With PBE, we obtain for Na₃OCl in Pm3̄m a ΔE_f of -1.46 eV/atom.
Calculations on Tl2BrCl in Amm2 with r2SCAN+rVV10 yield a theoretical electronic band gap of 2.43 eV.
Calculations on alpha-quartz-type BPO₄ with an optimally tuned hybrid (PBE-based) yield a theoretical band gap indirectness (E_dir − E_g) from the optimally tuned hybrid of 0.15 eV, a tuned fraction of short-range exact exchange of 37.2 % and a second central moment of the Wannier function used in the tuning procedure of 1.19 Å².
Calculations on Ca2CoH5 in I4mm with r2SCAN yield an ε_∞ (r2SCAN) of 7.67.
With r2SCAN, we obtain for Sc6ZnGa in Amm2 a ρ of 3.80 g cm⁻³, a decomposition energy (negative if stable) of 36 meV atom⁻¹, an atomisation energy per atom of 3.83 eV/atom and a DOS at the Fermi level of 0.74 per eV per atom.
Calculations on Li₅TaS₄Cl₂ in Amm2 with HSE06 yield a ΔE_f of -1.50 eV/atom.
Calculations on DyPd2Pb in Fm-3m with r2SCAN (remark: 4f levels left out) yield a theoretical electronic band gap of 0.00 eV.
With PBE, we obtain for Ni₄Ga₃Al in R3 a net magnetic moment μ of 0.00 μB per atom.
With HSE06, we obtain for RbSrAlF₆ in I4̄ a mean atomic volume of 15.4 Å³ per atom.
Calculations on LiMg24Zr4 in I-43m with r2SCAN yield a ρ of 2.44 g cm⁻³, a decomposition energy (negative if stable) of 86 meV atom⁻¹, an atomisation energy per atom of 2.18 eV/atom and a DOS at the Fermi level of 0.33 per eV per atom.
When PbF2 (phase not stated) is measured, the formation enthalpy is -159.4 kcal/mol. With r2SCAN+rVV10, we obtain for PbF2 in P42/mnm a ΔE_f of -2.46 eV/atom.
Calculations on LiGaB₂O₅ in P1̄ with r2SCAN yield a net magnetic moment μ of 0.00 μB per atom.
With HSEsol, we obtain for Rb₂Au₃Tl in Pmma a ρ of 9.26 g cm⁻³ and a decomposition energy (negative if stable) of -30 meV atom⁻¹.
With r2SCAN, we obtain for CaV₂F₆ in Fddd a ΔE_f of -3.41 eV/atom.
With r2SCAN+rVV10, we obtain for Na₅AuSb₂ in R3̄m a ΔE_f of -0.52 eV/atom.
With r2SCAN, we obtain for Rh2CoSb in I4/mmm a ρ of 11.02 g cm⁻³, an atomisation energy per atom of 4.78 eV/atom and a DOS at the Fermi level of 0.30 per eV per atom.
Calculations on BaCu₃AsS in P3m1 with r2SCAN yield a mean atomic volume of 23.7 Å³ per atom.
With r2SCAN, we obtain for Rb2LiLaBr6 in Fm-3m an ε_∞ (r2SCAN) of 3.02.
With BEEF-vdW, we obtain for Li₂BaSrBr₆ in Pm a ρ of 3.91 g cm⁻³.
Calculations on Ta₅Ge₃B in P6₃/mcm (no spin) with PBE yield a mean atomic volume of 15.4 Å³ per atom.
Calculations on Ti₃Nb₂BSb₃ in P6₃/mcm with r2SCAN yield a theoretical electronic band gap of 0.00 eV.
Calculations on PbAl₂GeO₆ in R3̄ with r2SCAN+rVV10 yield an incompressibility of 64 GPa.
With r2SCAN, we obtain for FeGeOsO₆ in P312 a self-consistent anisotropy field B_a at the r2SCAN level of 208.9 T, a κ (magnetic hardness, r2SCAN, self-consistent) of 20.36, an upper bound on the magnetic energy product calculated self-consistently with r²SCAN of 13 kJ/m³ and a μ_0M (r2SCAN) of 0.25 T.
With r2SCAN+rVV10, we obtain for CoIrS₃ in Pna2₁ a mean atomic volume of 14.6 Å³ per atom.
With r2SCAN, we obtain for ScMoReOs in F4̄3m a ρ of 13.75 g cm⁻³, a decomposition energy (negative if stable) of 125 meV atom⁻¹, an atomisation energy per atom of 6.51 eV/atom and a DOS at the Fermi level of 0.213 per eV per atom.
With r2SCAN, we obtain for MgMnO₂(OH)₂ in Pm a ΔE_f of -1.91 eV/atom.
With r2SCAN, we obtain for SrCu₄Sb₃ in P4/mmm a net magnetic moment μ of 0.00 μB per atom.
With r2SCAN, we obtain for La₂YNi₃Sn₃ in C2/m a net magnetic moment μ of 0.00 μB per atom.
Calculations on TlBO₃ in R3̄c with r2SCANh yield a theoretical electronic band gap of 2.09 eV.
Calculations on La₂HgF₈ in Immm with r2SCAN yield a net magnetic moment μ of 0.00 μB per atom.
When Ag2S (P21/c) is measured, the band gap is 1.14 eV. With HSE06, we obtain for Ag₂S in Cmcm a theoretical electronic band gap of 0.70 eV.
Calculations on rutile MnF2 in P42/mnm with r2SCAN+U yield an average altermagnetic (AM) splitting of opposite-spin bands of 0.058 eV and an energy by which the lowest altermagnetic ordering is favored over its best non-AM competitor of 5.1 meV per magnetic atom.